First-principles data

When an ordered monolayer of the alcohol C18H38O (R-OH → RO* + ½ H2, R = octadecyl) on bare Al(111) surface (4.15 molecules per square nanometre, with 2 in the computational cell) is calculated with BEEF-vdW on rev-vdW-DF2 geometries (remark: not checked against measurements; a thicker slab binds a little more weakly), the energy of reaction per attached molecule starting from the unfunctionalised substrate and the gas (negative if downhill) is -2.27 eV.

We ran DFT-r2SCAN on tetragonal (P42/nmc) Hf0.5Zr0.5O2 with Se on 6.25% of the anion sites (stress-free, one quasi-random Hf16Zr16O60Se4 cell) (remark: not checked against measurements; the tetragonal cell is distorted, and is tetragonal only on average) and found that its shortest axis of the pseudocubic unit cell is 5.167 angstrom, its median of the three pseudocubic lattice parameters is 5.199 angstrom and its longest pseudocubic lattice constant is 5.412 angstrom.

We ran DFT-PBEsol on α-In$_{2}$Se$_{3}$-type monolayer In$_{2}$SSe$_{2}$ (S-In-Se-In-Se, bottom to top) (initialized polar with the tetrahedrally coordinated metal underneath the octahedrally coordinated one, then relaxed) (remark: not checked against measurements; another form is lower than the polar one) and found that its lattice parameter is 3.963 angstrom, its height difference h between the uppermost and lowermost atomic planes is 6.64 angstrom, its out-of-plane offset of the central anion from the metals' mean height, positive upward is 0.419 angstrom, its out-of-plane 2D polarization (positive upward) is -9.77 pC/m and its change in electrostatic potential from the vacuum below to the vacuum above is -1.103 V.

When Ge(110) with top-site H termination (one H per top Ge atom) and 0.7 Cl per nm² substituted for H (in-plane supercell area: 1.36 nm2) is calculated with HSE06//r²SCAN+rVV10 (remark: r2SCAN+rVV10 missed its lab check on level shifts), the valence-band maximum (VBM) of the upper half-slab on the absolute vacuum scale is -4.84 eV and the LUMO level of the upper half of the slab relative to vacuum is -3.43 eV.

We ran r²SCAN ΔSCF on a Zn atom (neighbours O at 1.91, 1.96, 1.98, 2.10 and 2.27 Å; nearest metal Zn at 2.83 Å; 2.67 Å from the defect) at interstitial H (charge +1; as a hydroxyl; nearest metals In at 2.6 Å, In at 2.6 Å, Zn at 2.7 Å, Zn at 2.7 Å and In at 3.0 Å) in amorphous In-Ga-Zn oxide (In:Ga:Zn = 5:1:6) (remark: not checked against measurements; a learned potential made the glass; without the cell's charged background, about 0.2 eV higher per unit of positive charge) and found that its Zn 2p chemical shift in binding energy, referenced to the average of all Zn sites in the defect-free film is -0.46 eV.

We ran PBEsol on r²SCAN geometries on an excess La atom in non-crystalline Ru$_{50}$Zr$_{50}$ (starting positions at the largest voids, after relaxation, mean over sites) (remark: not checked against measurements; a learned potential made the glass) and found that its E$_{sol}$ vs. bulk La is 1.08 eV and its solution energy at the transition state of the lowest-barrier hop (bulk La reference) is 2.49 eV.

When an unsupported ($\bar{1}$11) nanosheet comprising 6 cationic layers of m-Hf$_{0.5}$Zr$_{0.5}$O$_{2}$ (P21/c) (Hf and Zr planes in alternation, bare slab, 2 In substituted for Hf and 1 O vacancy per 44 Å² cell, dopants at mid-thickness) is calculated with one-shot HSE06 on r²SCAN+rVV10 orbitals and geometries (remark: not checked against measurements), the solution energy per In, taking up bixbyite In$_{2}$O$_{3}$ and giving off monoclinic HfO$_{2}$ is 0.981 eV per In.

When polar orthorhombic (Pca21) HfO2 with Ca on 3.12% of the cation sites, compensating vacancies on 1.56% of the O sites and uncompensated vacancies on 3.12% of the O sites (stress-free, one quasi-random Hf31CaO61 cell, single domain, axis 1 the long one and 3 along the polarization as counted from fluorite) is calculated with DFT (LDA) (remark: not checked against measurements), the stiffness matrix element C11 is 396 GPa, the stiffness matrix element C22 is 383 GPa, the stiffness matrix element C33 is 371 GPa, the stiffness matrix element C23 is 134 GPa, the stiffness matrix element C13 is 133 GPa and the stiffness matrix element C12 is 164 GPa.

When a substitutional K impurity at the Al site in ordered Ga$_{0.25}$Al$_{0.75}$P [P$\bar{4}$3m, cubic] (chemically ordered alloy) is calculated with DFT-r2SCAN, the d$_{NN}$(K–P) at q = 0 is 2.79 angstrom, the magnitude of the K displacement from its lattice site for defect charge 0 is 0.65 angstrom, the d$_{NN}$(K–P) at q = -1 is 2.72 angstrom, the magnitude of the K displacement from its lattice site for defect charge -1 is 0.51 angstrom, the d$_{NN}$(K–P) at q = -2 is 2.80 angstrom and the magnitude of the K displacement from its lattice site for defect charge -2 is 0.48 angstrom.

We ran B3LYP-D4/C-PCM on the second intermediate that forms as the HF$_{2}$⁻ ion splits the Si–N bond of an aqueous SiF$_{3}$-NHSiH$_{3}$ cluster used to model Si3N4 (2 further explicit waters, etchant at 1 mol/L, associative path; at this point: adduct) and found that its r(Si–N_leaving) is 1.803 angstrom.

We ran rev-vdW-DF2 on Ru(dmpd)2 adsorbed on Ru(0001) precovered with 1.3 dmpd per nm² (1.59 nm² cell, dmpd: 2,4-dimethylpentadienyl) (remark: this method missed its lab check on clean surfaces) and found that its E$_{ads}$ (negative if bound) is -0.99 eV and its coverage-induced change in adsorption energy from the clean surface (positive if weaker) is 0.46 eV.

When a free-standing (001) film of 6 cation layers cut from monoclinic (P21/c) Hf0.5Zr0.5O2 (Hf and Zr in alternate planes, with 2 HF taken up on each face per 27 Å² cell) is calculated with LDA on r²SCAN+rVV10 geometries (remark: not checked against measurements; sensitive to the arrangement of H), the magnitude of the vacuum-level step across the film is 0.45 eV.